HSE gives an O atom (bonded to 1 Si at 1.62 Å and 1 Hf at 2.06 Å with an angle of 137°; 2.1 Å from the defect's centre; 0.3 Å into the amorphous HfO2 from the SiO2/HfO2 interface nearest the channel's upper face) at an O vacancy (charge +2; 0.9 Å into the amorphous HfO2 from the SiO2/HfO2 interface nearest the channel's upper face) in a stack of (110) silicon with HfO2 over an interlayer of SiO2 (remark: one small model of the interface; includes a wider rearrangement of the stack) a ground-state IAO charge of O of -0.88 e.
transition-state theory on rev-vdW-DF2 on r²SCAN+rVV10 geometries predicts that one He atom in La2Si2O7 (amorphous) (remark: not checked against measurements; a learned potential made the glass; uncertain by an order of magnitude or more; a real film may be far more permeable) has a lg P at 25 °C (permeability P in mol/(m·s·Pa), dilute permeant, median over 5 cells) of -30.4, a lg P at 200 °C (permeability P in mol/(m·s·Pa), dilute permeant, median over 5 cells) of -23.9, a lg P at 400 °C (permeability P in mol/(m·s·Pa), dilute permeant, median over 5 cells) of -20.7 and a lg P at 900 °C (permeability P in mol/(m·s·Pa), dilute permeant, median over 5 cells) of -17.5.
r²SCAN predicts that an O atom (bonded to 2 In and 1 Zn; 3.59 Å from the defect) at an O vacancy (charge 0; the missing O was bonded to 1 In, 2 Ga and 1 Zn; nearest metals In at 1.6 Å, Ga at 1.6 Å, Ga at 2.7 Å, Zn at 3.1 Å and Ga at 3.2 Å) in In-Ga-Zn oxide (amorphous, 3:2:1 metal atomic ratio) (remark: not checked against measurements; a learned potential made the glass; the structure isn't a minimum in HSE06; with the core hole its sign may differ) has an O 1s binding energy shift in the initial-state approximation, relative to the O mean in the pristine film of -0.17 eV and an initial-state O 1s core-level binding energy shift relative to the same atom in the defect-free structure of 0.04 eV.
DD-r²SCAN gives Si on Hf's site next to a vacancy of O in monoclinic HfO2 (P21/c) (on the O site with 3 Hf neighbours at a mean 2.08 Å, net spin 0 μB at charge 0 and 1 μB at charge -1) a ΔQ (0/-1) of 5.50 amu^½ Å and a max. atomic displacement, 0/-1 of 0.64 Å.
DD-r²SCAN predicts that the H(i)-Zn(Al) associate in α-aluminium oxide (total spin moment of 0 μB in the 0 charge state and 1 μB in the -1 charge state, with a metastable structure in the -1 charge state) (remark: one charge is never the lowest (negative U); one vibration describes it poorly; the carrier changes its orbital on the way; from an extrapolated curve; such barriers missed their lab check, and real ones can be far lower) has an Eb,n (classical, CC diagram, q = 0 before capture) of 0.54 eV and an Eb (Marcus), electron capture, q = 0 of 0.36 eV.
r²SCAN+rVV10 gives ferroelectric orthorhombic HfO2 (space group Pca21) with 1.56% of the anion sites occupied by S (at zero stress, Hf32O63S supercell without domain walls, tensor axes: 1 long axis, 3 along P (P = 0 in fluorite)) (remark: not checked against measurements) an elastic stiffness C11 of 406 GPa, an elastic stiffness C22 of 404 GPa, an elastic stiffness C33 of 389 GPa, an elastic stiffness C23 of 132 GPa, an elastic stiffness C13 of 116 GPa and an elastic stiffness C12 of 160 GPa.
LC-ωPBE-D3(BJ)/SMD//B3LYP-D4 gives the aqueous cleavage of the Ge-Si bond of Ge(OH)-Si at a corner of a ten-atom cage cut from silicon and capped with H, as on a (111) face, with Si elsewhere (a cluster model of SiGe) by water (pure water, 3 explicit water molecules added, direct reaction, no adduct formed) (remark: this method missed its lab check) a Gibbs free energy of the reactant complex relative to the separated reactants at 25 °C of 11.4 kJ mol⁻¹, a ΔG‡ relative to separated reactants (Ge-O forming, Ge-Si breaking, H transfer, 25 °C) of 165.3 kJ mol⁻¹ and a product-complex free energy at 25 °C, referenced to the free reactants of 23.7 kJ mol⁻¹.
r²SCAN+rVV10 gives the reaction O-H* + Ti(C5Me5)(OMe)3 → O-Ti(C5Me5)(OMe)2* + MeOH (first ligand exchange) on hydroxylated anatase TiO2(001), with 4.7 terminal OH per nm² (1.28 nm² cell) (remark: this method missed its lab check on barriers; a lower path may exist) a transition-state energy relative to the adsorbed state of 0.36 eV, an apparent barrier referenced to separated reactants of -1.02 eV, a reverse barrier from the adsorbed products of 0.15 eV and an effective energy barrier including the desorption step (largest climb from any state to any later state) of 0.85 eV.
optB86b-vdW gives monolayer ZrSSe on monolayer SnSe2, S-Zr-Se from the bottom, in AbC CbA stacking (anion positions in capital letters, lowest plane first, strained to remove the lattice mismatch) (remark: not checked against measurements; sensitive to the choice of valence shells) an energy measured from that of the AbC AcB stacking sequence of 63.16 meV per unit cell and a vdW gap d_vdW (atomic plane to atomic plane) of 3.576 Å.
binary-encounter-Bethe (BEB) theory on G0W0 levels//ωB97X-D3(BJ) gives gaseous Ag(CO) (name: carbonylsilver) (remark: not checked against measurements) an electron-impact ionization rate constant (Maxwellian EEDF, Te = 2 eV) of 8.6e-16 m³/s, an electron-impact ionization rate constant (Maxwellian EEDF, Te = 3 eV) of 4.1e-15 m³/s, an electron-impact ionization rate constant (Maxwellian EEDF, Te = 5 eV) of 1.8e-14 m³/s and an electron-impact ionization rate constant (Maxwellian EEDF, Te = 10 eV) of 7.3e-14 m³/s.
HSE06-D3(BJ)//r²SCAN+rVV10 gives the etch reaction CaF2(s) + 2 PMe3(g) → CaF2(PMe3)2(g) of periodic bulk crystal of CaF2 (Fm-3m) (remark: only r2SCAN+rVV10 has a lab check's verdict) an energy of the overall reaction per atom removed of 2.88 eV.
r²SCAN on HSE06 geometries gives Be on Ga's site next to Be on Ga's site in β-Ga2O3 (C2/m) (charge -1, spin 1/2, on the Ga site with 4 O at a mean 1.84 Å and the Ga site with 4 O at a mean 1.84 Å, about Cs symmetry, nucleus: O with 3 Ga at 1.84 to 1.94 Å, 2.64 Å from the atom with the most spin) (remark: in a test radical the isotropic part was over 25% off the all-electron value) an isotropic ¹⁷O hyperfine constant A_iso of -18.4 MHz and an anisotropic ¹⁷O hyperfine coupling constant b (A∥ = a + 2b) of -14.1 MHz.
r²SCAN+rVV10 predicts that the removal of one surface atom as AlCl3(g) on Cl-covered AlN(10-10) at a coverage of 8.6 Cl atoms/nm², starting from the clean surface (surface unit cell of 0.93 nm²) (remark: not checked against measurements; a rebuilt layer, which a real surface needn't reach; an upper bound) has a removal energy at the easiest site found, with any ligands taken from the surface of 3.70 eV.
transition-state theory on PBEsol predicts that a single Mg atom adsorbed at an A-type, square-microfaceted step of Pd(111) (remark: the same calculation in r2SCAN+rVV10 missed its lab check on barriers) has an intralayer hop rate per path on the terrace, 25 °C of 1.4e+11 s⁻¹.
ωB97M-V/SMD//B3LYP-D4 predicts that the aqueous cleavage of the Si-Cl bond of Si(SiH3)3-Cl (a cluster model of silicon after a halogen's etch) by acid hydrolysis with H3O⁺ (no further explicit waters, etchant at 1 mol/L, direct path with no adduct) (remark: this method missed its lab check; with so few waters the separated reactants lie too high, so the etchant seems too reactive) has a Gibbs free energy of the reactant complex relative to the separated reactants at 25 °C of 28.3 kJ mol⁻¹, a ΔG‡ relative to separated reactants (Si-O forming, Si-Cl breaking, H transfer, 25 °C) of 189.9 kJ mol⁻¹ and a product-complex free energy at 25 °C, referenced to the free reactants of 63.8 kJ mol⁻¹.
harmonic transition-state theory on RPBE//rev-vdW-DF2 predicts that the reaction Rh(CH2CHCHCH2)(Cp)* → Rh(CH2CHCCH2)(Cp)* + H* on Rh(111) precovered with 7.6 CO per nm² (1.57 nm² surface supercell) (remark: may be too fast, as any rise to the separated fragments isn't counted) has a log10 of the reactive uptake coefficient at 300 °C, excluding site blocking by the layer of -29.4.
ωB97M-V//ωB97X-D3(BJ) gives the gas-phase protolysis W(CH3)6 + N2H4 → W(NH2NH)(CH3)5 + CH4 (remark: this method missed its lab check on transition metals' reaction enthalpies) an enthalpy of reaction at 298 K of -131.3 kJ mol⁻¹, a Gibbs free energy of reaction at 100 °C and 1 bar of -117.8 kJ mol⁻¹, a Gibbs free energy of reaction at 200 °C and 1 bar of -114.5 kJ mol⁻¹, a Gibbs free energy of reaction at 300 °C and 1 bar of -111.3 kJ mol⁻¹ and a Gibbs free energy of reaction at 400 °C and 1 bar of -108.1 kJ mol⁻¹.
LAK on r²SCAN geometries gives a Zn atom (bonded to 3 O; to 4 O without the defect; 1.89 Å from the defect) at an O vacancy (charge 0; the missing O was bonded to 2 Ga and 1 Zn; nearest metals Ga at 1.5 Å, Ga at 1.6 Å, Zn at 1.9 Å, Ga at 3.5 Å and Zn at 3.5 Å) in In-Ga-Zn oxide (amorphous, 1:3:2 metal atomic ratio) (remark: such values missed their lab check; a learned potential made the glass) a ⁶⁷Zn NMR quadrupolar coupling parameter C_Q of 27.5 MHz.
PBEsol on r²SCAN geometries predicts that dissolved Na in ZrSi2 (Cmcm) (rich limits set by the pure elements or spontaneous vacancies, ignoring other compounds) (remark: not checked against measurements) has an equilibrium Ea for interstitial diffusion from the ground-state site, Zr-rich of 4.62 eV and an equilibrium Ea for interstitial diffusion from the ground-state site, Si-rich of 4.30 eV.
HSE06 + one-dimensional multiphonon theory gives the v(O)-Sc(Hf) associate in ordered Hf0.5Zr0.5O2 (Pc, #7) (O site, CN = 2 Hf + 1 Zr, ⟨d⟩ = 2.11 Å, M = 0 μB (q = +1) and 1 μB (q = 0)) (remark: from an extrapolated curve; near or past the s-wave limit, so it only shows fast capture; such values missed their lab check badly, and real capture can be far faster) a direct multiphonon electron capture cross-section at 300 K, charge state +1 of 5.8e-14 cm², a direct multiphonon electron capture cross-section at 150 K, charge state +1 of 8e-14 cm², a direct multiphonon electron capture cross-section at 450 K, charge state +1 of 5.1e-14 cm², a nonradiative electron capture coefficient at 300 K, direct multiphonon emission, for a center initially in charge state +1 of 5.1e-07 cm³/s and an Ea of the electron capture cross section around 300 K, defect initially in charge state +1 of -0.01 eV.
PBEsol ΔSCF on r²SCAN geometries predicts that the v(O)-F(O) associate in wurtzite beryllia (charge -1, atom: Be with 2 O at 1.80 Å and 4 Be at 2.11 to 2.21 Å, 1.1 Å from the defect) (remark: such values missed their lab check, which had only other elements) has a ΔEB(Be 1s) relative to the perfect crystal of -2.93 eV.
HSE predicts that the fluorine-on-oxygen substitutional defect in amorphous indium-gallium-zinc oxide (In:Ga:Zn molar ratio of 10:1:1) (original O-site coordination: 1 Ga + 2 In at 1.87, 2.19 and 2.31 Å, respectively) (remark: a learned potential made the glass; not checked against measurements; one site in one model) has a Fermi level, counted upwards from the conduction band minimum, at which the ion takes two electrons and parts into a neutral O vacancy and a distant ion (charge +1) of 1.22 eV.
r²SCAN on r²SCAN+rVV10 geometries gives 2H-MoS2 (P63/mmc) with Zr on 2% of the Mo sites (3.7×10²⁰ cm⁻³) (bulk layered crystal, periodic array of neutral dopants, at the undoped r2SCAN+rVV10 lattice, no spin-orbit coupling) (remark: not checked against measurements; its carriers just fill a band of the ordered array, and might be free in a random alloy) a doping-induced shift of the lowest sublevel of the split valence band edge of -0.438 eV, a spectral weight w of the lowest-lying state split from the VB edge of 11 %, a dopant-induced energy shift of the second-lowest-lying state split from the valence-band edge of 0.083 eV and a VBM spectral weight (second split component from the bottom) of 87 %.
r²SCAN+rVV10 gives the etch step (*Si)Si(OH)3 + H2O(g) → *SiH + Si(OH)4(g) (H2O breaking the last Si-Si back bond; once the site has reacted with 2 H2O) on (100)-oriented Si0.5Ge0.5 with a 2×1 surface whose dimer atoms each carry one H (reactant geometry at the Si center: r(Si-O) = 1.63, 1.64, 1.64 Å, r(Si-Si) = 2.35 Å, the 2.35 Å bond dissociates, in-plane cell area 1.22 nm²) (remark: may include the relief of strain in an etched pit; one random arrangement of the alloy) a zero-point contribution to ΔE_rxn from separated reactants to separated products of -0.01 eV.